Q: What does PBE give for the α-GeTe (11-20) surface (space group R3m) (6.3 Å thick layer)?
A: The computed band gap is 0.62 eV.
Experimentally, bulk GeTe (R3m) has an optical gap of 0.8 eV (crystalline, approximate absorption edge, probably Burstein-shifted above the true gap).

Q: What does PBEsol give for Ag$_2$SnTe$_3$ (space group Imm2)?
A: The computed band gap is 0.00 eV.
When Ag2SnTe3 (phase not stated) is measured, the band gap is 0.08 eV (thermal gap, transport).